Relaxed structures from a DFT study of these cases:
- a Si vacancy with added H near the interface of nitrided SiO2 on 4H-SiC(11-20)
- a Si vacancy near the interface of nitrided SiO2 on 4H-SiC(11-20)

They can include metastable forms and reference structures, such as a clean host or a free molecule. Learned potentials proposed many of the starting structures, and made any amorphous part.

A periodic cell (C68H5N12O60Si106, charge +3), relaxed in r2SCAN:
251
Lattice="10.6618 0 0 0 10.0772 0 0.2082 1.0451 27.3764" pbc="T T T"
Si 2.629 0.176 0.585
C 2.721 2.135 0.558
Si 0.947 2.885 0.623
Si 8.012 0.404 0.714
Si 9.946 5.391 0.666
Si 6.189 7.822 0.698
C 6.298 9.694 0.7
Si 6.266 2.859 0.771
Si 4.584 5.291 0.765
Si 0.929 7.848 0.76
N 7.85 2.154 0.911
N 0.87 4.647 0.851
N 6.207 4.61 0.897
N 4.619 7.042 0.911
N 10.006 7.14 0.9
N 1.001 9.61 0.853
C 0.039 2.133 2.133
C 8.931 4.672 2.122
C 3.613 9.664 2.129
Si 0.069 0.245 2.159
Si 5.37 0.269 2.189
C 5.345 2.151 2.245
Si 3.58 2.749 2.188
Si 8.911 2.783 2.163
C 3.579 4.646 2.218
Si 1.816 5.278 2.189
Si 7.163 5.29 2.184
C 1.869 7.159 2.22
C 7.199 7.177 2.151
Si 3.639 7.759 2.197
Si 8.973 7.804 2.168
C 8.957 9.705 2.157
Si 2.714 0.224 3.696
Si 8.065 0.253 3.721
C 2.692 2.122 3.729
Si 0.917 2.756 3.708
Si 6.27 2.772 3.75
C 0.931 4.648 3.748
Si 4.492 5.279 3.746
Si 9.819 5.287 3.71
C 9.826 7.187 3.75
Si 0.952 7.798 3.74
Si 6.294 7.802 3.717
C 0.934 9.69 3.743
C 6.282 9.694 3.732
C 8.061 2.154 3.752
C 6.281 4.664 3.759
C 4.513 7.179 3.768
Si 0.055 0.244 5.268
Si 5.388 0.244 5.258
C 0.048 2.137 5.28
C 5.378 2.137 5.294
Si 3.598 2.756 5.259
Si 8.938 2.765 5.274
C 3.602 4.645 5.293
C 8.937 4.654 5.276
Si 1.825 5.277 5.269
Si 7.164 5.286 5.273
C 1.839 7.174 5.291
C 7.173 7.18 5.278
Si 3.615 7.802 5.274
Si 8.947 7.803 5.269
C 3.609 9.69 5.271
C 8.941 9.691 5.284
C 2.715 2.138 6.83
C 8.045 2.137 6.835
Si 0.938 2.761 6.802
Si 6.27 2.762 6.809
C 0.943 4.648 6.829
C 6.274 4.65 6.831
Si 4.498 5.279 6.808
Si 9.832 5.28 6.798
C 4.505 7.176 6.834
C 9.837 7.174 6.824
Si 0.95 7.8 6.804
Si 6.279 7.802 6.793
C 0.941 9.688 6.836
C 6.271 9.689 6.823
Si 2.715 10.324 6.796
Si 8.048 10.322 6.804
Si 1.834 5.277 8.343
Si 7.17 5.281 8.338
C 7.17 7.176 8.348
Si 3.617 7.807 8.339
Si 8.949 7.793 8.334
Si 5.379 10.319 8.334
C 5.379 2.135 8.373
C 10.71 2.134 8.367
Si 3.603 2.768 8.35
Si 8.936 2.756 8.35
C 8.941 4.643 8.363
C 3.612 4.655 8.371
C 1.848 7.175 8.363
C 3.599 9.696 8.376
C 8.933 9.682 8.374
Si 10.704 10.322 8.352
C 8.036 2.123 9.919
C 2.708 2.16 9.931
Si 0.921 2.756 9.894
Si 6.271 2.771 9.878
C 0.95 4.642 9.907
C 6.282 4.661 9.908
Si 4.51 5.283 9.88
Si 9.835 5.26 9.881
C 4.537 7.182 9.929
C 9.85 7.159 9.889
Si 0.948 7.798 9.862
Si 6.324 7.771 9.885
C 0.918 9.686 9.935
C 6.272 9.665 9.92
Si 2.682 10.348 9.879
Si 8.041 10.313 9.887
N 7.283 7.091 11.259
Si 3.568 7.866 11.333
Si 5.31 10.36 11.336
C 5.378 2.162 11.45
Si 1.844 5.264 11.42
Si 7.187 5.314 11.399
C 1.846 7.177 11.428
Si 8.938 7.736 11.389
C 10.688 2.114 11.456
Si 8.906 2.722 11.451
Si 3.583 2.792 11.466
C 8.931 4.619 11.454
C 3.655 4.709 11.46
C 8.89 9.628 11.472
C 3.56 9.724 11.461
Si 10.686 10.297 11.474
C 9.856 7.121 12.937
Si 0.883 2.714 13.009
Si 6.258 2.795 12.992
C 0.962 4.621 12.981
C 6.335 4.742 13.023
Si 9.869 5.221 12.951
Si 4.553 5.31 13.004
Si 0.976 7.777 12.968
C 5.627 8.286 13.044
C 6.135 9.551 12.996
Si 8.003 10.222 12.977
Si 2.663 10.368 13.017
C 7.979 2.051 13.062
C 2.663 2.169 13.058
C 4.675 7.356 13.084
C 0.911 9.655 13.091
N 2.042 7.112 14.224
N 10.569 1.957 14.326
N 5.224 2.174 14.279
N 3.55 4.684 14.3
Si 1.918 5.365 14.41
N 8.908 9.469 14.429
Si 3.635 2.921 14.491
Si 7.364 5.414 14.494
Si 8.874 7.516 14.451
Si 5.254 10.524 14.485
Si 8.989 2.704 14.558
C 9.064 4.59 14.566
Si 3.506 7.915 14.635
C 3.567 9.76 14.555
Si 10.657 10.312 14.597
H 8.4 9.742 15.282
H 3.029 10.151 15.43
O 6.357 10.088 15.569
O 1.002 5.115 15.738
H 8.416 2.183 15.821
O 6.478 5.108 15.797
O 9.742 7.022 15.756
O 3.14 2.585 16.003
Si 10.06 5.403 15.975
O 4.18 7.358 15.966
O 0.406 9.867 16.099
O 4.181 4.723 17.104
Si 5.759 5.101 17.247
Si 6.397 10.039 17.198
Si 3.346 3.375 17.448
O 9.592 4.958 17.433
Si 4.636 7.623 17.523
O 7.798 9.361 17.547
O 5.13 9.158 17.631
O 6.412 1.463 17.699
O 5.855 6.608 17.806
Si 0.543 9.981 17.765
O 0.425 1.467 18.094
O 1.91 3.605 18.104
O 6.455 4.015 18.192
O 1.972 9.424 18.248
O 4.255 2.546 18.497
O 3.419 7.346 18.518
O 10.076 9.147 18.565
Si 5.864 2.596 18.707
Si 0.975 2.657 19.048
Si 9.89 4.993 19.045
Si 8.524 9.268 19.02
O 0.429 6.047 19.324
Si 2.729 8.532 19.395
O 10.348 3.513 19.497
O 7.865 7.99 19.735
O 8.6 5.474 19.891
O 8.251 10.583 19.915
O 3.933 9.348 20.074
O 6.347 2.337 20.193
O 1.865 2.105 20.259
O 1.738 7.947 20.514
Si 0.633 6.8 20.762
Si 8.398 6.851 20.762
Si 7.22 1.208 20.976
O 9.86 7.413 21.206
O 6.152 10.152 21.437
Si 4.567 9.789 21.505
Si 2.363 1.826 21.77
O 3.771 1.056 21.874
O 1.022 5.724 21.901
O 7.421 6.621 22.005
O 8.077 1.965 22.11
O 1.182 0.957 22.461
O 4.306 8.574 22.528
O 2.624 3.182 22.612
O 9.687 4.121 22.639
O 7.004 4.213 22.922
Si 8.333 3.283 23.042
Si 0.179 5.16 23.177
Si 6.824 5.787 23.288
O 5.291 6.296 23.556
Si 4.938 7.874 23.844
O 10.175 6.38 23.966
O 6.391 8.529 24.044
Si 1.016 10.837 24.064
Si 2.309 3.396 24.19
O 1.206 4.556 24.255
O 10.127 10.716 24.423
O 1.906 9.584 24.52
O 8.586 2.79 24.568
O 7.688 5.984 24.651
O 1.642 2.059 24.806
O 7.551 10.529 25.016
O 3.604 3.739 25.079
Si 9.089 6.667 25.108
O 4.009 8.222 25.135
O 8.881 8.266 25.052
Si 8.892 1.331 25.186
Si 7.424 8.939 25.189
Si 2.849 9.171 25.762
Si 4.045 3.995 26.604
O 9.526 6.124 26.575
O 6.893 8.399 26.615
O 3.391 10.49 26.614
O 9.172 1.316 26.777
O 5.595 3.474 26.828
H 0.4 3.614 26.775
O 4.108 5.622 26.841
O 1.89 8.367 26.796
H 5.967 11.087 27.185

A periodic cell (C68H5N12O60Si106, charge +3), relaxed in HSE06:
251
Lattice="10.6618 0 0 0 10.0772 0 0.2082 1.0451 27.3764" pbc="T T T"
Si 2.644 0.161 0.609
C 2.736 2.119 0.585
Si 0.965 2.869 0.648
Si 8.028 0.39 0.733
Si 9.967 5.376 0.683
Si 6.21 7.804 0.72
C 6.317 9.676 0.722
Si 6.277 2.839 0.794
Si 4.604 5.27 0.792
Si 0.952 7.833 0.78
N 7.859 2.135 0.937
N 0.886 4.628 0.875
N 6.223 4.588 0.921
N 4.646 7.018 0.939
N 10.032 7.121 0.924
N 1.021 9.592 0.88
C 8.949 4.653 2.135
C 3.633 9.643 2.146
Si 0.088 0.226 2.179
Si 5.389 0.249 2.208
C 0.054 2.114 2.151
Si 3.595 2.729 2.208
Si 8.926 2.763 2.18
C 3.595 4.625 2.24
Si 1.834 5.259 2.208
Si 7.181 5.269 2.202
C 1.893 7.139 2.235
C 7.223 7.156 2.169
Si 3.662 7.738 2.217
Si 8.997 7.784 2.185
C 8.977 9.685 2.171
C 5.358 2.13 2.265
Si 2.733 0.202 3.711
Si 8.084 0.233 3.73
C 2.707 2.1 3.745
Si 0.933 2.736 3.721
Si 9.839 5.267 3.718
Si 6.315 7.782 3.729
C 6.303 9.673 3.746
C 8.077 2.133 3.764
Si 6.287 2.75 3.762
C 0.949 4.628 3.763
C 6.299 4.643 3.772
Si 4.511 5.258 3.762
C 4.537 7.158 3.787
C 9.85 7.166 3.761
Si 0.975 7.778 3.752
C 0.955 9.67 3.758
Si 0.075 0.224 5.279
Si 5.406 0.222 5.267
C 0.065 2.116 5.29
C 5.393 2.114 5.302
Si 3.614 2.733 5.271
Si 8.955 2.744 5.281
C 3.62 4.623 5.307
C 8.956 4.633 5.28
Si 1.845 5.256 5.279
Si 7.183 5.263 5.279
C 1.863 7.152 5.3
C 7.197 7.157 5.29
Si 3.637 7.781 5.288
Si 8.971 7.784 5.275
C 3.63 9.668 5.283
C 8.961 9.671 5.287
C 2.731 2.116 6.837
C 8.06 2.116 6.835
Si 0.956 2.74 6.808
Si 6.286 2.736 6.811
C 0.961 4.629 6.835
C 6.287 4.625 6.829
Si 4.514 5.257 6.819
Si 9.852 5.26 6.796
C 9.864 7.154 6.822
Si 0.976 7.782 6.809
Si 6.295 7.784 6.792
C 0.964 9.668 6.841
C 6.293 9.666 6.831
Si 2.735 10.302 6.807
Si 8.07 10.303 6.803
C 4.527 7.154 6.85
Si 8.953 2.734 8.346
Si 7.188 5.245 8.323
Si 1.85 5.259 8.347
Si 8.983 7.785 8.32
Si 5.394 10.294 8.34
C 0.065 2.117 8.367
C 5.393 2.11 8.369
Si 3.615 2.741 8.359
C 3.625 4.631 8.381
C 8.958 4.623 8.355
C 7.212 7.139 8.351
C 1.871 7.155 8.367
Si 3.637 7.789 8.354
C 3.622 9.673 8.382
C 8.958 9.667 8.361
Si 0.071 10.304 8.357
Si 6.302 7.777 9.803
C 2.72 2.134 9.932
C 8.05 2.11 9.904
Si 0.938 2.739 9.893
Si 6.279 2.721 9.879
C 0.962 4.63 9.905
C 6.283 4.634 9.881
Si 9.855 5.246 9.863
Si 4.51 5.262 9.89
C 9.872 7.142 9.867
Si 0.998 7.793 9.876
C 6.301 9.639 9.921
C 0.95 9.676 9.934
Si 2.725 10.316 9.902
Si 8.067 10.298 9.873
C 4.557 7.158 9.951
C 5.388 2.097 11.43
C 10.695 2.117 11.445
Si 8.911 2.714 11.44
C 8.946 4.632 11.427
Si 1.839 5.273 11.419
Si 7.195 5.255 11.354
C 1.888 7.18 11.428
Si 9.027 7.776 11.357
C 8.903 9.646 11.435
Si 5.387 10.251 11.435
Si 3.601 2.752 11.46
C 3.633 4.677 11.477
Si 3.679 7.835 11.464
C 3.6 9.702 11.472
Si 10.714 10.295 11.469
Si 6.25 2.75 12.939
C 6.278 4.68 12.945
Si 9.829 5.278 12.942
Si 4.557 5.37 12.948
C 9.849 7.168 12.935
Si 1 7.823 12.942
C 7.987 2.088 13.018
C 2.652 2.163 13.047
Si 0.862 2.718 13.011
C 0.929 4.629 12.973
C 6.261 9.474 13.014
Si 2.693 10.346 13.01
Si 8.04 10.251 13.002
C 4.754 7.296 13.084
C 0.935 9.695 13.086
C 6.123 7.969 13.341
N 7.13 7.311 13.979
N 5.235 2.127 14.233
N 2.065 7.126 14.179
N 10.54 2.034 14.324
Si 8.861 7.904 14.344
N 9 9.617 14.331
N 3.525 4.675 14.371
Si 1.778 5.437 14.393
Si 7.177 5.429 14.368
Si 5.34 10.441 14.415
Si 3.641 2.791 14.472
Si 8.941 2.767 14.521
C 8.924 4.707 14.503
Si 3.599 7.877 14.521
C 3.627 9.725 14.51
Si 10.592 10.358 14.591
H 3.942 4.969 15.274
H 3.113 10.071 15.416
O 6.367 10.103 15.584
O 6.365 5.16 15.719
O 0.805 5.307 15.687
O 9.358 7.129 15.682
H 8.36 2.304 15.795
Si 9.845 5.558 15.914
O 4.162 7.304 15.915
O 3.172 2.548 16.002
O 0.432 9.911 16.079
O 4.17 4.693 17.023
Si 5.747 5.115 17.22
Si 6.374 10.028 17.189
Si 3.343 3.345 17.448
O 9.461 5.13 17.398
Si 4.589 7.627 17.468
O 5.075 9.154 17.567
O 7.727 9.337 17.627
O 6.365 1.447 17.719
Si 0.523 10.001 17.742
O 5.799 6.604 17.8
O 0.417 1.483 18.086
O 1.9 3.607 18.056
O 6.456 4.013 18.12
O 1.938 9.445 18.277
O 3.358 7.34 18.442
O 4.258 2.6 18.535
O 10.047 9.183 18.544
Si 5.875 2.61 18.7
Si 0.925 2.7 19.011
Si 9.826 5.064 18.995
Si 8.509 9.303 19.048
O 0.396 6.064 19.311
O 10.275 3.562 19.359
Si 2.71 8.511 19.371
O 7.875 8.044 19.816
O 8.57 5.52 19.898
O 8.266 10.627 19.939
O 3.954 9.265 20.05
O 6.385 2.405 20.181
O 1.772 2.223 20.279
O 1.749 7.91 20.508
Si 0.629 6.783 20.761
Si 8.403 6.879 20.799
Si 7.217 1.249 20.973
O 9.875 7.407 21.236
O 6.125 10.206 21.399
Si 4.554 9.796 21.462
O 3.721 1.057 21.743
Si 2.334 1.86 21.749
O 1.008 5.696 21.889
O 7.436 6.631 22.043
O 8.048 1.986 22.136
O 1.179 0.981 22.468
O 4.321 8.628 22.542
O 2.668 3.171 22.63
O 9.677 4.116 22.67
O 6.997 4.233 22.962
Si 8.317 3.293 23.073
Si 0.179 5.152 23.182
Si 6.825 5.807 23.318
O 5.294 6.329 23.564
Si 4.944 7.907 23.847
O 10.184 6.367 23.986
O 6.401 8.543 24.067
Si 1.018 10.855 24.068
Si 2.33 3.397 24.198
O 1.224 4.554 24.242
O 10.131 10.738 24.433
O 1.897 9.599 24.535
O 8.569 2.789 24.593
O 7.692 5.999 24.679
O 1.651 2.068 24.811
O 3.609 3.738 25.107
Si 9.103 6.665 25.126
O 4.007 8.245 25.132
O 8.894 8.263 25.07
O 7.563 10.523 25.051
Si 8.895 1.335 25.206
Si 7.438 8.934 25.211
Si 2.846 9.181 25.768
Si 4.057 3.982 26.63
O 9.547 6.124 26.591
O 6.912 8.39 26.637
O 3.394 10.489 26.631
O 9.184 1.319 26.794
H 0.425 3.602 26.796
O 1.902 8.369 26.807
O 5.604 3.459 26.854
O 4.125 5.605 26.872
H 5.986 11.067 27.207

A periodic cell (C68H5N12O60Si106, charge +3), relaxed in HSE06:
251
Lattice="10.6618 0 0 0 10.0772 0 0.2082 1.0451 27.3764" pbc="T T T"
Si 2.633 0.177 0.608
C 2.724 2.139 0.588
Si 8.013 0.424 0.725
Si 0.951 2.893 0.652
Si 9.943 5.398 0.68
Si 6.199 7.829 0.726
C 6.303 9.703 0.729
Si 6.263 2.867 0.809
Si 4.588 5.296 0.796
Si 0.936 7.852 0.786
N 6.206 4.616 0.936
N 0.866 4.653 0.879
N 4.631 7.045 0.941
N 10.013 7.144 0.931
N 1.007 9.613 0.883
N 7.844 2.166 0.952
C 8.932 4.682 2.146
Si 0.075 0.253 2.183
Si 5.375 0.277 2.218
C 0.04 2.141 2.159
Si 3.579 2.755 2.213
Si 8.912 2.792 2.193
C 3.576 4.652 2.244
Si 1.813 5.286 2.212
Si 7.164 5.299 2.216
C 1.874 7.166 2.247
C 7.205 7.186 2.184
Si 3.646 7.765 2.219
Si 8.98 7.812 2.193
C 3.619 9.67 2.153
C 8.962 9.716 2.171
C 5.344 2.158 2.28
Si 2.719 0.233 3.717
Si 8.07 0.264 3.74
Si 0.918 2.766 3.73
Si 9.82 5.298 3.73
Si 6.296 7.812 3.743
C 2.692 2.131 3.753
C 8.064 2.165 3.781
Si 6.273 2.781 3.778
C 0.931 4.658 3.771
C 6.282 4.675 3.79
Si 4.492 5.288 3.767
C 4.518 7.188 3.788
C 9.828 7.199 3.779
Si 0.955 7.808 3.761
C 0.938 9.701 3.768
C 6.288 9.704 3.763
Si 0.06 0.258 5.291
Si 5.393 0.257 5.287
C 0.051 2.149 5.302
C 5.383 2.15 5.323
Si 3.6 2.766 5.279
Si 8.942 2.778 5.299
C 3.603 4.655 5.311
C 8.939 4.668 5.299
Si 1.826 5.288 5.287
Si 7.166 5.298 5.3
C 1.839 7.186 5.312
C 7.174 7.193 5.312
Si 3.615 7.813 5.286
Si 8.947 7.818 5.297
C 3.615 9.701 5.292
C 8.944 9.705 5.307
Si 2.72 0.261 6.814
Si 8.06 0.264 6.83
C 2.719 2.15 6.846
Si 0.943 2.774 6.82
Si 6.277 2.779 6.833
C 0.942 4.661 6.844
Si 4.497 5.291 6.82
Si 9.833 5.297 6.819
C 4.5 7.189 6.841
Si 0.941 7.815 6.819
Si 6.271 7.819 6.816
C 8.052 2.155 6.863
C 6.276 4.669 6.859
C 9.83 7.192 6.856
C 0.948 9.703 6.856
C 6.281 9.704 6.864
Si 3.588 7.82 8.327
C 5.388 2.158 8.395
C 10.722 2.151 8.386
Si 3.606 2.776 8.367
Si 8.949 2.776 8.376
C 3.608 4.663 8.375
C 8.947 4.667 8.387
Si 1.828 5.292 8.356
Si 7.178 5.292 8.364
C 1.819 7.189 8.374
C 7.177 7.19 8.395
Si 8.951 7.823 8.37
C 3.61 9.708 8.389
C 8.949 9.706 8.399
Si 0.066 10.34 8.379
Si 5.38 10.35 8.367
Si 6.223 7.848 9.818
C 2.726 2.156 9.941
C 8.059 2.155 9.949
Si 0.94 2.77 9.91
Si 6.285 2.773 9.902
C 0.948 4.662 9.917
C 6.286 4.674 9.926
Si 4.502 5.286 9.876
Si 9.834 5.289 9.907
C 4.499 7.192 9.871
C 9.801 7.19 9.95
Si 0.943 7.816 9.893
Si 2.729 10.347 9.913
Si 8.075 10.345 9.916
C 0.95 9.701 9.964
C 6.295 9.707 9.976
Si 3.608 7.842 11.336
C 3.647 4.678 11.436
Si 1.851 5.278 11.428
C 1.866 7.191 11.416
Si 5.394 10.404 11.438
C 10.726 2.145 11.47
C 5.408 2.177 11.47
Si 3.602 2.777 11.472
Si 8.948 2.755 11.487
C 8.952 4.669 11.479
Si 7.165 5.161 11.474
Si 9.001 7.831 11.5
C 3.66 9.711 11.502
C 8.903 9.7 11.503
Si 10.742 10.328 11.512
C 7.051 7.207 11.558
C 6.022 7.306 12.386
C 4.773 7.177 12.87
Si 0.929 2.737 13.029
Si 6.295 2.762 13.032
C 0.979 4.645 12.984
Si 4.547 5.191 12.977
Si 9.887 5.286 12.994
C 9.907 7.182 13
Si 1.05 7.812 12.978
Si 2.752 10.36 13.042
C 8.065 2.144 13.089
C 2.713 2.16 13.063
C 6.33 4.637 13.062
C 0.988 9.69 13.11
O 6.355 10.017 13.072
Si 8.139 10.355 13.07
N 2.183 7.108 14.148
N 10.62 2.018 14.332
N 5.281 2.165 14.323
N 3.567 4.639 14.295
Si 1.964 5.383 14.397
Si 3.726 7.829 14.429
N 9.011 9.6 14.39
C 3.79 9.678 14.447
Si 3.681 2.883 14.505
Si 9.039 7.822 14.53
Si 9.063 2.788 14.587
C 9.081 4.678 14.582
Si 7.32 5.326 14.566
N 7.467 7.079 14.55
Si 10.649 10.36 14.602
Si 5.47 10.526 14.6
H 6.778 7.5 15.163
H 3.293 9.932 15.399
O 1.033 5.185 15.716
H 8.476 2.278 15.842
O 6.445 4.867 15.823
O 4.395 7.244 15.755
O 9.892 7.157 15.756
O 3.127 2.55 15.987
Si 10.101 5.528 15.955
O 0.523 9.926 16.066
Si 6.346 10.106 16.85
O 4.132 4.692 17.121
Si 5.715 5.039 17.255
Si 4.669 7.606 17.34
O 5.125 9.157 17.332
Si 3.299 3.337 17.433
O 9.588 5.055 17.387
O 7.705 9.411 17.351
O 6.324 1.506 17.455
O 5.849 6.578 17.726
Si 0.535 9.997 17.724
O 0.366 1.46 18.116
O 1.864 3.576 18.075
O 6.378 3.994 18.261
O 3.382 7.391 18.256
O 1.944 9.478 18.298
O 10.001 9.139 18.386
O 4.195 2.474 18.457
Si 5.805 2.525 18.612
Si 8.448 9.281 18.825
Si 0.915 2.664 19.037
Si 9.873 5.026 18.995
O 0.44 6.034 19.288
Si 2.769 8.492 19.295
O 10.281 3.533 19.43
O 7.85 7.997 19.59
O 8.596 5.516 19.847
O 8.216 10.561 19.782
O 4.057 9.172 19.982
O 6.277 2.195 20.077
O 1.78 2.174 20.287
O 1.816 7.876 20.433
Si 0.641 6.809 20.706
Si 8.401 6.914 20.673
Si 7.215 1.155 20.884
O 9.873 7.472 21.102
Si 4.597 9.722 21.418
O 6.181 10.099 21.417
O 3.743 0.977 21.669
Si 2.372 1.801 21.738
O 0.989 5.75 21.868
O 7.452 6.687 21.947
O 8.058 1.982 21.986
O 1.21 0.947 22.478
O 4.311 8.586 22.521
O 2.742 3.099 22.629
O 9.7 4.101 22.613
O 7.031 4.255 22.825
Si 8.323 3.277 22.954
Si 0.183 5.148 23.144
Si 6.855 5.824 23.216
O 5.318 6.317 23.505
Si 4.935 7.88 23.832
O 10.199 6.345 23.985
O 6.381 8.528 24.081
Si 1.022 10.849 24.076
Si 2.354 3.376 24.176
O 1.25 4.532 24.171
O 10.131 10.747 24.435
O 8.525 2.762 24.481
O 7.705 5.985 24.597
O 1.884 9.588 24.558
O 1.66 2.064 24.813
O 7.556 10.511 25.034
O 3.608 3.746 25.11
Si 9.097 6.651 25.101
O 3.992 8.221 25.12
O 8.881 8.248 25.054
Si 8.873 1.347 25.169
Si 7.43 8.925 25.21
Si 2.846 9.169 25.777
Si 4.047 4.002 26.633
O 9.52 6.134 26.588
O 3.388 10.484 26.64
O 6.919 8.406 26.652
O 9.142 1.383 26.764
H 0.412 3.624 26.8
O 1.899 8.371 26.827
O 5.594 3.482 26.869
O 4.114 5.626 26.875
H 5.965 11.092 27.218
